In on a lattice site (In$_{Ge}$) (site 2 of 2) in R8 germanium (1 out of 32) was studied in PBE, where its density of states within about 0.4 eV of the Fermi level equals 0.196 states/eV per atom.
Within AM05, Ag substituting for Cu in CuCr2Se4 (I41/amd) (1 in 4) is found to have a density of states within about 0.4 eV of the Fermi level of 0.362 states/eV per atom, a spin polarisation near the Fermi level of 66.39 %, a net spin moment of the cell of 20.52 μB and a largest spin moment on one atom of 2.816 μB.
ditantalum silicide (Ta$_2$Si) (I4/mcm) was studied in LDA, where its density of states within about 0.4 eV of the Fermi level equals 0.591 states/eV per atom.
WRuP$_2$ (Pmn2$_1$) was studied in revPBE, where its density of states within about 0.4 eV of the Fermi level equals 0.615 states/eV per atom.
Within rev-vdW-DF2, ScCu$_2$N$_2$I (P-6m2) is found to have a density of states within about 0.4 eV of the Fermi level of 0.747 states/eV per atom.
Pt$_3$PdBi$_8$ (R-3) was studied in revTPSS, where its density of states within about 0.4 eV of the Fermi level equals 0.430 states/eV per atom.
Within PBEsol, ordered YPtSn$_{0.75}$Ge$_{0.25}$ (P-43m) is found to have a density of states within about 0.4 eV of the Fermi level of 0.928 states/eV per atom and a highest zone-centre vibration of the computed cell of 188.3 cm⁻¹.
A substitutional C impurity at the N site (C$_{N}$) in HfWN$_2$ (P-6m2) (1 out of 18) was studied in rev-vdW-DF2, where its density of states within about 0.4 eV of the Fermi level equals 0.145 states/eV per atom.
Within PBEsol, Nb$_2$WVO$_8$ (Cmm2) (remark: not the ground state) is found to have a density of states within about 0.4 eV of the Fermi level of 0.385 states/eV per atom, a spin polarisation near the Fermi level of 12.27 %, a shear modulus (Hill average) of 109.4 GPa, a Young's modulus (Hill average) of 287.1 GPa, a largest spin moment on one atom of 1.228 μB and a Poisson's ratio (Hill average) of 0.313.
Within PBE, a substitutional S impurity at the N site (S$_{N}$) (next to 5 Nb and 1 Ta) in TaNb$_2$N$_3$ (Pmn2$_1$) (doped with 16.7% sulfur) is found to have a density of states within about 0.4 eV of the Fermi level of 0.205 states/eV per atom.
SrZn2Sb2 (P-3m1) was studied in r2SCAN, where its density of states within about 0.4 eV of the Fermi level equals 0.032 states/eV per atom.
Within PW91, ScTaGe$_4$ (F222) is found to have a density of states within about 0.4 eV of the Fermi level of 0.369 states/eV per atom.
Neutral Cu on the Ga site (Cu$_{Ga}$) in CuGaAl (F-43m) (24-atom simulation cell) was studied in r2SCAN+D4, where its density of states within about 0.4 eV of the Fermi level equals 0.278 states/eV per atom.
Within RPBE, TaTi$_3$Si$_4$ (Pmmm) is found to have a density of states within about 0.4 eV of the Fermi level of 0.578 states/eV per atom.
A substitutional Nb impurity at the vanadium site (Nb$_{V}$) in VZn$_3$ (Pm-3m) (1 out of 8) was studied in WC, where its density of states within about 0.4 eV of the Fermi level equals 0.485 states/eV per atom.
Within PBE, Li on a lattice site (Li$_{Ag}$) in elemental silver (Ag) (Fm-3m) (doped with 12.5% lithium) is found to have a density of states within about 0.4 eV of the Fermi level of 0.302 states/eV per atom.
titanium mononitride (TiN) (P6$_3$/mmc) was studied in SCAN, where its density of states within about 0.4 eV of the Fermi level equals 0.345 states/eV per atom.
InAlNSb (P3m1) was studied in PBE, where its density of states within about 0.4 eV of the Fermi level equals 0.224 states/eV per atom.
In$_3$NAsSb (Cm) was studied in vdW-DF, where its density of states within about 0.4 eV of the Fermi level equals 0.228 states/eV per atom.
Within PBE, the neutral Sr vacancy (V$_{Sr}$) in SrAu$_2$ (P6/mmm) (36-atom simulation cell) is found to have a density of states within about 0.4 eV of the Fermi level of 0.298 states/eV per atom.
Neutral C at an interstitial site (C$_{i}$) in yttrium hexaboride (YB$_6$) (Pm-3m) (28-atom simulation cell) was studied in PBE, where its density of states within about 0.4 eV of the Fermi level equals 0.116 states/eV per atom.
A substitutional vanadium impurity at the Ti site (3-fold site) in titanium aluminum carbide 312 MAX phase (1 out of 24) was studied in r2SCAN, where its density of states within about 0.4 eV of the Fermi level equals 0.299 states/eV per atom.
Within PBEsol, a substitutional O impurity at the C site (O$_{C}$) (site 2 of 3) in Hf$_2$Ta$_3$C$_5$ (R-3m) (doped with 6.67% oxygen) is found to have a density of states within about 0.4 eV of the Fermi level of 0.255 states/eV per atom.
Within r2SCAN, Ni$_7$Ag (Fm-3m) is found to have a density of states within about 0.4 eV of the Fermi level of 1.164 states/eV per atom, a spin polarisation near the Fermi level of -76.94 % and a largest spin moment on one atom of 0.797 μB.